First-principles data

Calculations on neutral antisite Ge on the Sn sublattice (Ge(Sn)) (next to 2 Ge and 2 Si) in Sn3Si3Ge10 (Imm2) (32-atom cell, from the pure elements) with optB88-vdW (remark: doubtful: it includes the strain energy of another functional's geometry) yield a formation energy E_f of -0.12 eV.
With rigid-ion Morse (force field), we obtain for a (0001)-oriented surface of α-quartz GeO2 (P3121) (5.8 Å film) an E_surf of 2.29 J/m².
With Stillinger-Weber (force field), we obtain for Zn5S4Te (I-4m2) an elastic stiffness constant C44 of 23.87 GPa, a Poisson's ratio (Hill) of 0.363, a polycrystalline P-wave velocity of 5.263 km s⁻¹, a polycrystalline shear wave velocity of 2.443 km s⁻¹ and a Debye temperature derived from elastic moduli of 293.8 K.
Calculations on a Bi atom occupying a S lattice site (Bi(S)) (site 4 of 5) in a sheet of W2MoS5Se (1 in 15) with WC yield a cell spin magnetic moment of 0.967 μ_B and a max. atomic spin moment ms of 0.218 μ_B.
With r2SCAN meta-GGA, we obtain for TaNbN2 (Amm2) a computed bandgap energy of 0.00 eV.
With r2SCAN+D3(BJ)-ATM, we obtain for Mg2CdZn3O6 (Cm) (remark: doubtful) an orientationally averaged effective hole mass (harmonic average) of 0.724 mₑ.
With r2SCAN meta-GGA, we obtain for a neutral Si vacancy (V(Si)) in HfTi2Si3C6 (P31m) (36-atom cell) an avg. 1NN radial relaxation around the defect (+ outward, − inward) of 0.304 Å and a maximum host-atom displacement Δr_max of 0.442 Å.
With DFT (PBEsol), we obtain for a (11-20)-oriented surface of In2AlAsSb2 (P3m1) (8.8 Å film) a computed bandgap energy of 0.84 eV.
Calculations on a (11-20)-oriented surface of IrCo (R-3m) (5.2 Å film) with DFT-LDA (remark: doubtful) yield a magnetic moment of 0.77 μ_B/atom.
Calculations on a (101)-oriented surface of L10 PdZn (P4/mmm) (13.3 Å film) with DFT-LDA yield a work function Φ of 5.00 eV.
Calculations on Pd2HgTe3 (P-3m1) with DFT (PBEsol) yield a computed bandgap energy of 0.00 eV.
In the lab, Te (P3121) shows a vacancy formation energy of 0.8 eV (single crystal, approximate, from quenched-in acceptor concentration attributed to vacancies, quenching). With DFT-LDA, we obtain for a neutral monovacancy (V(Te)) in trigonal Te (P3121) (27-atom cell, from the pure elements) (remark: doubtful: it includes the strain energy of another functional's geometry) a formation energy E_f of 0.82 eV.
With HSE06@PBE, we obtain for a two-dimensional (2D) nanosheet of Sn2Ge2SeTe3 (Pm) (1 layer) (remark: doubtful: the step to a band edge, which was taken from another method's bands, may not hold here) a computed lowest direct bandgap of 0.627 eV.
Calculations on a (001)-oriented surface of MoFe2B4 (Immm) (6.3 Å film) with DFT (PBEsol) yield a mean nearest-neighbour distance of 1.939 Å, a z_max − z_min of the slab's atomic positions of 4.554 Å and a minimum nearest-neighbour distance of 1.794 Å.
Calculations on InAlAs2 (P-3m1) with r2SCAN meta-GGA yield a unit cell dimension a of 3.867 Å, a lattice parameter c of 6.398 Å, a density of 5.846 g/cm^3, a mean nearest-neighbour distance of 2.698 Å and a minimum nearest-neighbour distance of 2.646 Å.
Calculations on a neutral H interstitial defect (H(i)) in Mo4SSe7 (P3m1) (36-atom cell) with GFN1-xTB (tight binding) (remark: doubtful: it relaxed to a cell whose proportions differ from the given one's by over 8%) yield a computed largest Eg near the Fermi energy of 0.478 eV and a computed electronic gap between occupied and empty levels of 0.000 eV.
With r2SCAN meta-GGA, we obtain for CaP3 (C2/m) a DOS within ~0.4 eV of EF of 0.033 states/eV per atom.
Calculations on a sheet of Ge3Si3P4As2 (Cm) (2 layers) with HSE06@PBE (remark: doubtful) yield a conduction band minimum below the vacuum level of 3.62 eV.
Calculations on the (100) surface of ZnSiO3 (C2/m) (17.8 Å film) with DFT (PBE) yield a VBM depth below vacuum of 6.28 eV.
With SevenNet-l3i5 (machine-learned potential), we obtain for a (001)-oriented surface of FeSi-type RuSi (9.4 Å film) an E_surf of 1.81 J/m².
Calculations on neutral antisite Hf on the W sublattice (Hf(W)) (next to 6 Hf and 6 W) in Hf9W4S (P63/mmc) (28-atom cell, from the pure elements) with PET-OMAD-S (machine-learned potential) yield a formation energy E_f of 1.00 eV.
With revTPSS, we obtain for a neutral W vacancy (V(W)) in WGe2 (I4/mmm) (27-atom cell) a DOS within ~0.4 eV of EF of 0.244 states/eV per atom.
Calculations on ZrVZn (Imma) with PET-OMat-S (machine-learned potential) yield an atomic volume of 16.9 Å^3/atom.
With DFT (PBE), we obtain for a (001)-oriented surface of fcc Ti (12.3 Å film) a DOS within ~0.2 eV of EF of 2.094 states/eV per atom.